densified SiO2 glass, one HCl molecule, at the minimum-energy site of one simulation cell, centre 2.73 Å from the closest atom of the guest-free glass, closest contact H···O = 1.70 Å by rev-vdW-DF2 on r²SCAN+rVV10 geometries (remark: not checked against measurements; the glass is a bond-switching model; for the intact gas, which may also react with the glass) → E_sol (vs. free gas, < 0 if bound) 0.08 eV
near-interface Si dangling bond with one Si–Si and two Si–O back bonds in a stack of SiO2 on Si0.75Ge0.25(110) coherently strained to Si, 1.4 Å into the amorphous SiO2 from interface 1, total charge 0, reaction: Si• + H2 → Si-H + H by HISS (remark: one path at one site in one model; the released atom ends up bonded, not free; the same calculation in HSE06 missed its lab check) → energy change from the isolated neutral dangling bond and gaseous H2 to the initial state 0.12 eV, relative energy of the transition state (zero: separated neutral dangling bond and H2 gas molecule) 0.95 eV, EFS − E(DB⁰) − E(H2, gas) 0.14 eV, E(separated products) − E(separated reactants) 0.64 eV
amorphous In-Ga-Zn-O (In:Ga:Zn = 1:3:6), O vacancy holding one H (charge 0; as H on metal; the missing O was bonded to 1 Ga and 3 Zn; nearest metals Ga at 1.8 Å, Zn at 1.9 Å, Zn at 2.2 Å, Zn at 2.7 Å and Zn at 3.3 Å) by HSE06 on r²SCAN geometries (remark: not checked against measurements; a learned potential made the glass; this form is never the stable one in HSE06) → overall ESR hyperfine broadening from In, Ga and H nuclei (standard deviation σ) 102.2 mT, rms width of the whole ESR spectrum from In, Ga and H hyperfine coupling with the dominant nucleus omitted 4.7 mT, spin participation ratio (as a fraction of a cell of about 150 atoms) 0.032
the aqueous cleavage of the Si-Ge bond of Si(GeH3)(OH)2-GeH3 (a cluster model of SiGe) by acid hydrolysis with H3O⁺, 3 further explicit waters, etchant at 1 mol/L, an alternative to the lowest path found, associative path by r²SCAN-D4/SMD//B3LYP-D4 (remark: this method missed its lab check; a structure keeps a stray imaginary mode; probably too high, as the hydronium must stay beside the bond; ωB97M-V's barriers for Ge and SiGe are far above those from measured etch rates) → maximum Gibbs energy rise from the reactants or any minimum to a later transition state at 25 °C 121.8 kJ mol⁻¹
silicon-rich hydrogenated amorphous silicon nitride (SiN:H) with 13% H (modelled as Si52N56H16), reaction Si-H + H2O → Si-OH + H2 of one molecule with one Si-H bond, at one 1.49 Å bond picked for a low transition state and for a low product, with the attacked Si bonded to 2 H and 2 N, and the leaving H to 1 Si, in the product by r²SCAN+rVV10 (remark: the glass is a bond-switching model) → distance of the molecule's oxygen atom from the attacked silicon atom 1.64 Å
isolated Ni adatom on the bare NiAl(110) surface by rev-vdW-DF2 (remark: the same calculation in r2SCAN+rVV10 missed its lab check on barriers) → surface migration energy by the hopping mechanism, easiest direction 0.418 eV
Pt_4 on clean MgO(100), putative global minimum, unreacted with the surface by DFT (PBEsol) (remark: the same calculation in r2SCAN+rVV10 missed its lab check) → binding energy per atom relative to isolated adatoms (positive = bound) 1.29 eV, detachment energy of one atom to an isolated adatom 2.02 eV, formation energy per atom relative to the bulk metal 2.23 eV, dissociation energy into adsorbed 2-atom and 2-atom clusters 3.43 eV
diamond (C), substitutional niobium atom, charge +1, atom: C with 3 C at 1.53 Å and 1 Nb at 2.11 Å, 2.1 Å from the defect by r²SCAN ΔSCF (remark: such values missed their lab check) → C 1s binding energy shift with respect to the pristine bulk -0.89 eV, initial-state term of ΔEB(C 1s) (defective minus perfect crystal) -0.61 eV, final-state relaxation contribution to the C 1s BE shift from the perfect-lattice value -0.28 eV
calcium-doped tetragonal Hf0.5Zr0.5O2 (space group P42/nmc) with Ca on 6.25% of its cation sites and compensating vacancies on 3.12% of its O sites, Hf15Zr15Ca2O62 SQS supercell, one configuration, matched to the polar phase's (111) plane at 0% biaxial strain, own lowest-energy orientation by DFT-LDA (remark: not checked against measurements; the tetragonal cell is distorted, and is tetragonal only on average) → shortest lattice parameter of the pseudocubic cell 5.043 Å, pseudocubic lattice parameter bpc, with apc ≤ bpc ≤ cpc 5.055 Å, largest pseudocubic lattice parameter 5.119 Å
Mo(321) surface reaction step Al(CH3)2(s) + MoO2I2(s) → Al(CH3)2I(s) + MoO2I(s), with (s) denoting an adsorbed surface species by r²SCAN+rVV10//rev-vdW-DF2 (remark: this method puts whole depositions too far uphill) → reaction energy for separately adsorbed reactants and products 0.48 eV
amorphous Ga2O3, O atom (bonded to 3 Ga; 2.59 Å from the defect) at interstitial H (charge -1; as H on metal; nearest metals Ga at 1.5 Å, Ga at 1.9 Å, Ga at 2.9 Å, Ga at 3.2 Å and Ga at 3.3 Å) by LAK on r²SCAN geometries (remark: such values missed their lab check; a learned potential made the glass; usually not the lowest form at this charge) → C_Q(¹⁷O) 4.97 MHz
gaseous CoCl2(PH3) by PBE0-D3(BJ) → magnitude of the dipole moment 5.27 D, HOMO level -7.75 eV, computed frontier orbital energy gap 4.71 eV, ZPE 76.1 kJ mol⁻¹, absolute entropy at 298 K (standard state) 387 J/(mol K), harmonic wavenumber of the most intense infrared absorption 456 cm-1
SiH2N(CH3)2 adsorbed on Ru/Si-terminated CsCl-type RuSi(110) by rev-vdW-DF2 → maximum Si-H bond length within the adsorbate 1.74 Å
gas-phase reaction HfCpCl3 + C6H5OH → Hf(OC6H5)Cl3 + CpH, second reactant: a molecular model of a phenolic hydroxyl; surface modeled: an oxidised carbon mask, or a resist by transition-state theory with Eckart tunneling on PW6B95-D3(BJ)//ωB97X-D3(BJ) (remark: not checked against measurements) → log10 of the high-pressure-limit rate constant (cm³ molecule⁻¹ s⁻¹) at 100 °C -27.7, log10 of the high-pressure-limit rate constant (cm³ molecule⁻¹ s⁻¹) at 200 °C -25.3, log10 of the high-pressure-limit rate constant (cm³ molecule⁻¹ s⁻¹) at 300 °C -23.7, log10 of the high-pressure-limit rate constant (cm³ molecule⁻¹ s⁻¹) at 400 °C -22.5
TiO2 (rutile), (111)-oriented film under +3% biaxial strain, space group Cc by DD-PBE0 on r²SCAN+rVV10 geometries (remark: not checked against measurements) → computed band gap 3.20 eV
amorphous GaF3, reaction Ga* + 3 F* + 2 Al(CH3)3(g) → Ga vacancy + GaF(CH3)2(g) + 2 AlF(CH3)2(g) at a top Ga atom (originally bonded to 5 F), 1.39 nm² cell by ωB97M-V//r²SCAN+rVV10 (remark: r2SCAN+rVV10 missed its lab check on which materials etch; one site of one small amorphous model) → total reaction energy per atom removed 0.23 eV
an isolated pair of neutral H and In atoms, lowest electronic state found, classical scattering by the repulsive part of the potential, H striking In at rest, by laboratory energy by scalar-relativistic r²SCAN (remark: not checked against measurements) → nuclear stopping power per unit atomic number density at 101 eV 1.93 eV Å², nuclear stopping power per unit atomic number density at 303 eV 2.77 eV Å², nuclear stopping power per unit atomic number density at 1009 eV 3.41 eV Å², nuclear stopping power per unit atomic number density at 3026 eV 3.27 eV Å²
Nb2CP MAX phase, crystal structure from r2SCAN by LAK + Boltzmann transport with a constant mean free path (remark: the same calculation in r2SCAN missed its lab check) → Hall carrier density at 295 K from the absolute value of the average Hall coefficient 5.01 ×10²² cm⁻³, μH/λ at 295 K (mean free path λ in nm) 1.00 cm²/Vs
amorphous In-Ga-Zn-O (In:Ga:Zn = 5:1:3), In atom (neighbours O at 2.15, 2.15, 2.17, 2.21, 2.22 and 2.44 Å; nearest metal In at 3.24 Å; 2.68 Å from the defect) at interstitial H (charge +1; as a hydroxyl; nearest metals Zn at 2.3 Å, In at 2.6 Å, In at 2.7 Å, In at 2.7 Å and Zn at 3.0 Å) by HSE06 on r²SCAN geometries (remark: such values missed their lab check, which had only other elements; a learned potential made the glass) → C_Q (e²qQ/h) of ¹¹⁵In 81 MHz, electric field gradient asymmetry parameter 0.33
reaction Ru(PF3)* → Ru* + PF3* on Ru(0001) precovered with 5.9 CO per nm², 1.02 nm² of surface per periodic cell by RPBE//rev-vdW-DF2 → ETS − EIS, with the adsorbed reactant as initial state 0.69 eV, activation energy of the reverse reaction from the separately adsorbed products 0.70 eV
a-InGaZnO4 model prepared by cooling at 3 K/ps, metal with a share of the trapped electrons at an O vacancy holding one H (charge -1; with two electrons trapped on metals) by LAK ΔSCF on r²SCAN geometries (remark: not checked against measurements; a learned potential made the glass; some sites may ionize in a larger cell; some sites include a lasting rearrangement of the glass; most sites are probably less stable than at charge +1) → 1σ scatter in ΔEB(In 3d) over 16 sites where the atom is In 0.20 eV
zinc-blende GaSb (F-43m), interstitial W by r²SCAN+rVV10 (remark: this charge state isn't settled) → dNN(W–Ga) at q = +2 2.62 Å
Sb adatom on free-standing 1H-WS2 monolayer with a W monovacancy by RPBE on r²SCAN+rVV10 geometries (remark: the same calculation in r2SCAN+rVV10 missed its lab check) → adsorption energy at the most stable site, relative to the isolated atom (positive = bound) 2.58 eV, relative energy of the permeation transition state (reference: isolated atom) -0.32 eV, energy at the most stable site relative to an adatom on the pristine sheet -2.68 eV, transition-state energy for passing through the sheet, relative to an adatom on the pristine sheet -0.41 eV
Os2Al3 (I4/mmm), off-center substitutional Cl at the Os site by r²SCAN + defect scattering theory (remark: not checked against measurements; spin-orbit coupling would change it) → average residual resistivity per at.% over crystal directions, dilute limit 65.8 μΩ cm per at.%, dρ_0,a/dc (c → 0) 44.1 μΩ cm per at.%, c-axis residual resistivity per atomic percent in the dilute limit 109 μΩ cm per at.%